First-principles data

According to r²SCAN, La3Au4Si2 (space group C2/m, monoclinic) has a reflectivity for light of wavelength 450 nm of 40 %, a reflectivity for light of wavelength 550 nm of 47 %, a reflectivity for light of wavelength 633 nm of 54 % and a reflectivity for light of wavelength 650 nm of 55 %.

According to r²SCAN, VRh2Al3 (space group P4/mmm) has a reflectivity for light of wavelength 450 nm of 46 %, a reflectivity for light of wavelength 550 nm of 52 %, a reflectivity for light of wavelength 633 nm of 52 % and a reflectivity for light of wavelength 650 nm of 51 %.

According to r²SCAN, Mg2Rh3Sn2 (space group R-3m, rhombohedral) has a reflectivity for light of wavelength 450 nm of 40 %, a reflectivity for light of wavelength 550 nm of 53 %, a reflectivity for light of wavelength 633 nm of 58 % and a reflectivity for light of wavelength 650 nm of 59 %.

At the r²SCAN level, Sr2ScPd4Ge3 (space group P-4m2) shows a reflectivity for light of wavelength 450 nm of 49 %, a reflectivity for light of wavelength 550 nm of 46 %, a reflectivity for light of wavelength 633 nm of 54 % and a reflectivity for light of wavelength 650 nm of 54 %.

At the r²SCAN level, Ni3B (space group Pnma, orthorhombic) shows a reflectivity for light of wavelength 450 nm of 49 %, a reflectivity for light of wavelength 550 nm of 60 %, a reflectivity for light of wavelength 633 nm of 63 % and a reflectivity for light of wavelength 650 nm of 64 %.

At the r²SCAN level, SrCu2Sn2 (space group C2/m, monoclinic) shows a reflectivity for light of wavelength 450 nm of 48 %, a reflectivity for light of wavelength 550 nm of 49 %, a reflectivity for light of wavelength 633 nm of 48 % and a reflectivity for light of wavelength 650 nm of 47 %.

According to r²SCAN, Sr2Ir4InSb3 (space group P-4m2, tetragonal) has a reflectivity for light of wavelength 450 nm of 43 %, a reflectivity for light of wavelength 550 nm of 50 %, a reflectivity for light of wavelength 633 nm of 53 % and a reflectivity for light of wavelength 650 nm of 54 %.

At the r²SCAN level, CaCu2Ge (space group P63/mmc) shows a reflectivity for light of wavelength 450 nm of 40 %, a reflectivity for light of wavelength 550 nm of 50 %, a reflectivity for light of wavelength 633 nm of 59 % and a reflectivity for light of wavelength 650 nm of 60 %.

According to r²SCAN, AgZnAl2 (space group P4mm, tetragonal) has a reflectivity for light of wavelength 450 nm of 80 %, a reflectivity for light of wavelength 550 nm of 79 %, a reflectivity for light of wavelength 633 nm of 75 % and a reflectivity for light of wavelength 650 nm of 75 %.

According to r²SCAN, CaCuIn (space group Pnma, orthorhombic) has a reflectivity for light of wavelength 450 nm of 62 %, a reflectivity for light of wavelength 550 nm of 63 %, a reflectivity for light of wavelength 633 nm of 63 % and a reflectivity for light of wavelength 650 nm of 62 %.

According to r²SCAN, GdZnGa (space group P63/mmc) has a reflectivity for light of wavelength 450 nm of 44 %, a reflectivity for light of wavelength 550 nm of 46 %, a reflectivity for light of wavelength 633 nm of 52 % and a reflectivity for light of wavelength 650 nm of 53 %.

At the r²SCAN level, BaMgSn3 (space group I-4m2, tetragonal) shows a reflectivity for light of wavelength 450 nm of 59 %, a reflectivity for light of wavelength 550 nm of 56 %, a reflectivity for light of wavelength 633 nm of 58 % and a reflectivity for light of wavelength 650 nm of 58 %.

At the r²SCAN level, Mg3Zn9Al2 (space group Immm) shows a reflectivity for light of wavelength 450 nm of 79 %, a reflectivity for light of wavelength 550 nm of 78 %, a reflectivity for light of wavelength 633 nm of 72 % and a reflectivity for light of wavelength 650 nm of 71 %.

At the r²SCAN level, ZrGeTe (space group P4/nmm, tetragonal) shows a reflectivity for light of wavelength 450 nm of 43 %, a reflectivity for light of wavelength 550 nm of 40 %, a reflectivity for light of wavelength 633 nm of 37 % and a reflectivity for light of wavelength 650 nm of 36 %.

At the r²SCAN level, Au9Zn4 (space group I4/m) shows a reflectivity for light of wavelength 450 nm of 60 %, a reflectivity for light of wavelength 550 nm of 68 %, a reflectivity for light of wavelength 633 nm of 78 % and a reflectivity for light of wavelength 650 nm of 81 %.

According to r²SCAN, BaNi12P6 (space group R-3m, rhombohedral) has a reflectivity for light of wavelength 450 nm of 43 %, a reflectivity for light of wavelength 550 nm of 43 %, a reflectivity for light of wavelength 633 nm of 44 % and a reflectivity for light of wavelength 650 nm of 46 %.